r²SCAN run on amorphous InGaZnO4 cooled from the melt at 3 K/ps, In atom (bonded to 6 O; to 7 O without the defect; 2.24 Å from the defect) at an O vacancy (charge +2; the missing O was bonded to 3 In and 1 Zn; nearest metals In at 2.2 Å, In at 2.3 Å, In at 2.6 Å, Zn at 2.7 Å and Ga at 3.1 Å) (remark: not checked against measurements; a learned potential made the glass; without the cell's charged background, about 0.2 eV higher per unit of positive charge; with the core hole its sign may differ) finished: initial-state In 1s binding energy relative to the average for indium in the defect-free film = 0.31 eV, change in the atom's initial-state In 1s binding energy on introducing the defect = 0.58 eV
r²SCAN run on amorphous In-Ga-Zn oxide (In:Ga:Zn = 3:1:2), In atom (bonded to 5 O; 3.45 Å from the defect) at interstitial H (charge -1; as H on metal; nearest metals In at 1.7 Å, Ga at 2.9 Å, In at 3.0 Å, In at 3.4 Å and In at 3.4 Å) (remark: not checked against measurements; a learned potential made the glass; usually not the lowest form at this charge; without the cell's charged background, about 0.2 eV higher per unit of positive charge; with the core hole its sign may differ) finished: initial-state In 1s binding energy relative to the average for indium in the defect-free film = 0.00 eV, change in the atom's initial-state In 1s binding energy on introducing the defect = 0.01 eV
r²SCAN run on amorphous In-Ga-Zn oxide (In:Ga:Zn = 4:1:1), In atom (bonded to 6 O; 3.99 Å from the defect) at an O vacancy holding two H (charge 0; as two H on metals; the missing O was bonded to 3 In and 1 Zn; nearest metals In at 2.1 Å, In at 2.1 Å, In at 2.1 Å, In at 3.3 Å and In at 3.8 Å) (remark: not checked against measurements; a learned potential made the glass; includes a lasting rearrangement of the glass; with the core hole its sign may differ) finished: initial-state In 1s binding energy relative to the average for indium in the defect-free film = -0.36 eV, change in the atom's initial-state In 1s binding energy on introducing the defect = -0.09 eV
r²SCAN run on non-crystalline In–Ga–Zn oxide with [In]:[Ga]:[Zn] = 4:2:3, In atom (bonded to 6 O; 3.14 Å from the defect) at an O vacancy (charge 0; the missing O was bonded to 4 In; nearest metals In at 2.2 Å, In at 2.2 Å, In at 2.4 Å, In at 2.4 Å and In at 3.1 Å) (remark: not checked against measurements; a learned potential made the glass; with the core hole its sign may differ) finished: initial-state In 1s binding energy relative to the average for indium in the defect-free film = -0.13 eV, change in the atom's initial-state In 1s binding energy on introducing the defect = -0.07 eV
r²SCAN run on non-crystalline In–Ga–Zn oxide with [In]:[Ga]:[Zn] = 5:1:3, In atom (bonded to 5 O; 3.33 Å from the defect) at interstitial H (charge +1; as a hydroxyl; nearest metals In at 2.5 Å, In at 2.6 Å, In at 2.7 Å, In at 2.7 Å and In at 3.0 Å) (remark: not checked against measurements; a learned potential made the glass; without the cell's charged background, about 0.2 eV higher per unit of positive charge; with the core hole its sign may differ) finished: initial-state In 1s binding energy relative to the average for indium in the defect-free film = 0.31 eV, change in the atom's initial-state In 1s binding energy on introducing the defect = 0.20 eV
r²SCAN run on indium zinc oxide (amorphous, 5 In per 1 Zn), In atom (bonded to 5 O; to 6 O without the defect; 2.49 Å from the defect) at an O vacancy holding one H (charge +1; as H on metal; the missing O was bonded to 3 In; nearest metals In at 2.1 Å, In at 2.3 Å, In at 2.5 Å, In at 3.1 Å and In at 3.2 Å) (remark: not checked against measurements; a learned potential made the glass; without the cell's charged background, about 0.2 eV higher per unit of positive charge; with the core hole its sign may differ) finished: initial-state In 1s binding energy relative to the average for indium in the defect-free film = -0.06 eV, change in the atom's initial-state In 1s binding energy on introducing the defect = 0.41 eV
r²SCAN run on non-crystalline In–Ga–Zn oxide with [In]:[Ga]:[Zn] = 3:1:1, In atom (bonded to 5 O and 1 H; to 6 O without the defect; 2.03 Å from the defect) at interstitial H (charge -1; as H on metal; nearest metals In at 2.0 Å, In at 2.0 Å, In at 2.8 Å, In at 2.9 Å and In at 3.0 Å) (remark: not checked against measurements; a learned potential made the glass; usually not the lowest form at this charge; includes a lasting rearrangement of the glass; without the cell's charged background, about 0.2 eV higher per unit of positive charge; with the core hole its sign may differ) finished: initial-state In 1s binding energy relative to the average for indium in the defect-free film = -0.06 eV, change in the atom's initial-state In 1s binding energy on introducing the defect = 0.08 eV
r²SCAN run on amorphous In-Ga-Zn oxide (In:Ga:Zn = 2:1:1), In atom (bonded to 4 O and 2 H; to 6 O without the defect; 2.07 Å from the defect) at an O vacancy holding two H (charge 0; as two H on metals; the missing O was bonded to 2 In and 2 Zn; nearest metals Zn at 2.0 Å, In at 2.1 Å, In at 2.2 Å, Zn at 2.5 Å and Zn at 3.4 Å) (remark: not checked against measurements; a learned potential made the glass; with the core hole its sign may differ) finished: initial-state In 1s binding energy relative to the average for indium in the defect-free film = 0.82 eV, change in the atom's initial-state In 1s binding energy on introducing the defect = 0.77 eV
r²SCAN run on non-crystalline In–Ga–Zn oxide with [In]:[Ga]:[Zn] = 1:1:4, In atom (bonded to 5 O; to 6 O without the defect; 3.31 Å from the defect) at interstitial H (charge -1; as H on metal; nearest metals Zn at 1.6 Å, Zn at 1.8 Å, In at 2.9 Å, Zn at 3.0 Å and In at 3.3 Å) (remark: not checked against measurements; a learned potential made the glass; usually not the lowest form at this charge; without the cell's charged background, about 0.2 eV higher per unit of positive charge; with the core hole its sign may differ) finished: initial-state In 1s binding energy relative to the average for indium in the defect-free film = 0.24 eV, change in the atom's initial-state In 1s binding energy on introducing the defect = -0.14 eV
r²SCAN run on non-crystalline In–Ga–Zn oxide with [In]:[Ga]:[Zn] = 10:1:1, In atom (bonded to 5 O; 3.61 Å from the defect) at an O vacancy (charge 0; the missing O was bonded to 2 In and 1 Ga; nearest metals In at 1.7 Å, In at 1.8 Å, Ga at 2.2 Å, In at 3.6 Å and Zn at 3.8 Å) (remark: not checked against measurements; a learned potential made the glass; it may ionize in a larger cell; with the core hole its sign may differ) finished: initial-state In 1s binding energy relative to the average for indium in the defect-free film = -0.06 eV, change in the atom's initial-state In 1s binding energy on introducing the defect = -0.02 eV
r²SCAN run on indium zinc oxide (amorphous, 1 In per 1 Zn), In atom (bonded to 5 O; 3.26 Å from the defect) at interstitial H (charge -1; as a hydroxyl; nearest metals Zn at 2.5 Å, In at 2.6 Å, In at 2.7 Å, Zn at 2.8 Å and In at 2.8 Å) (remark: not checked against measurements; a learned potential made the glass; it may ionize in a larger cell; metals trap two of the electrons, and in HSE06 such forms are almost never as stable as charge +1; includes a lasting rearrangement of the glass; without the cell's charged background, about 0.2 eV higher per unit of positive charge; with the core hole its sign may differ) finished: initial-state In 1s binding energy relative to the average for indium in the defect-free film = 0.13 eV, change in the atom's initial-state In 1s binding energy on introducing the defect = -0.21 eV
r²SCAN run on indium zinc oxide (amorphous, 1 In per 3 Zn), In atom (bonded to 5 O; 3.26 Å from the defect) at interstitial H (charge -1; as H on metal; nearest metals Zn at 1.7 Å, Zn at 1.7 Å, Zn at 2.5 Å, Zn at 2.7 Å and Zn at 2.8 Å) (remark: not checked against measurements; a learned potential made the glass; usually not the lowest form at this charge; without the cell's charged background, about 0.2 eV higher per unit of positive charge; with the core hole its sign may differ) finished: initial-state In 1s binding energy relative to the average for indium in the defect-free film = 0.08 eV, change in the atom's initial-state In 1s binding energy on introducing the defect = -0.02 eV
r²SCAN run on amorphous In2O3, In atom (bonded to 5 O; to 6 O without the defect; 1.93 Å from the defect) at an O vacancy (charge +2; the missing O was bonded to 4 In; nearest metals In at 1.9 Å, In at 2.3 Å, In at 2.6 Å, In at 2.8 Å and In at 3.0 Å) (remark: not checked against measurements; a learned potential made the glass; without the cell's charged background, about 0.2 eV higher per unit of positive charge; with the core hole its sign may differ) finished: initial-state In 1s binding energy relative to the average for indium in the defect-free film = 0.29 eV, change in the atom's initial-state In 1s binding energy on introducing the defect = 0.46 eV
r²SCAN run on non-crystalline In–Ga–Zn oxide with [In]:[Ga]:[Zn] = 3:2:1, In atom (bonded to 5 O; 3.44 Å from the defect) at an O vacancy holding one H (charge +1; as H on metal; the missing O was bonded to 2 In, 1 Ga and 1 Zn; nearest metals Ga at 1.9 Å, Zn at 2.5 Å, In at 2.7 Å, In at 3.1 Å and In at 3.6 Å) (remark: not checked against measurements; a learned potential made the glass; without the cell's charged background, about 0.2 eV higher per unit of positive charge; with the core hole its sign may differ) finished: initial-state In 1s binding energy relative to the average for indium in the defect-free film = 0.13 eV, change in the atom's initial-state In 1s binding energy on introducing the defect = 0.03 eV
r²SCAN run on indium gallium oxide (amorphous, 1 In per 1 Ga), In atom (bonded to 6 O; 3.52 Å from the defect) at an O vacancy holding two H (charge +2; as one H on metal and a hydroxyl; the missing O was bonded to 1 In and 2 Ga; nearest metals Ga at 1.6 Å, In at 2.1 Å, Ga at 2.7 Å, Ga at 3.0 Å and In at 3.2 Å) (remark: not checked against measurements; a learned potential made the glass; without the cell's charged background, about 0.2 eV higher per unit of positive charge; with the core hole its sign may differ) finished: initial-state In 1s binding energy relative to the average for indium in the defect-free film = -0.20 eV, change in the atom's initial-state In 1s binding energy on introducing the defect = 0.04 eV